DFT results

1. 1T-TiS2 [P-3m1], sheet, 1 layer: rev-vdW-DF2 work function 5.9 eV
2. ZnNbTi2(100) slab [I4/mmm, tetragonal], film thickness 5.9 Å: r2SCAN+SOC work function 3.9 eV
3. Sn2In, (001)-oriented film, ~7 Å thick: vdW-DF3-opt1 work function 4.1 eV
4. AlB2-type scandium diboride(10-11) slab, film thickness 17.1 Å: hybrid DFT (HSE06) work function 3.8 eV; vs expt.: ScB2 (P6/mmm): work function = 2.9 eV (298 K)
5. Hf6CN2 [P-31m], (11-20) surface, 5.6 Å film: hybrid DFT (HSE06) work function 3.3 eV
6. AgRuZrSc(110) slab [P4mm, tetragonal], film thickness 4.5 Å: DFT (r2SCAN) work function 3.6 eV
7. Mg8Bi [I4/mmm], (110) surface, 13.7 Å film: r2SCAN+D3(BJ) work function 3.8 eV
8. CoIr3(100) slab [Imm2, orthorhombic], film thickness 6.7 Å: DFT (r2SCAN) (remark: doubtful) work function 4.7 eV
9. Bi2AuSb(10-10) slab [R-3m, rhombohedral], film thickness 5.0 Å: hybrid DFT (HSE06) work function 3.9 eV
10. AlRu2LaO6(010) slab [Pmn2_1, orthorhombic], film thickness 11.1 Å: DFT-PBEsol work function 3.4 eV
11. MnFe2Ni2 [R-3m], (0001) surface, 4.0 Å film: BEEF-vdW work function 4.0 eV
12. Hf4In2BN [P-3m1], (10-10) surface, 11.5 Å film: DFT (r2SCAN) work function 3.8 eV